Calculated properties

Task: estimate the r2SCAN+rVV10 result for a surface Si atom (bonded to 3 O, and to Cl of the adsorbate; 1.5 Å below the adsorbate-free surface's top heavy atom) beside reacted BCl3 (split into BCl2 (on O) and Cl (on Si)) on dehydrated amorphous SiO2 surface exposing strained silicon atoms and bearing 1.4 free OH groups per square nanometer (surface coverage 0.69 nm⁻²) (remark: one small patch, and a learned potential made the glass; the surface is metastable, as it has a lower form; other products may be lower).
Answer: length of the shortest silicon–oxygen bond 1.61 Å, longest Si–O bond length 1.63 Å and Si–Cl bond length to the adsorbate 2.03 Å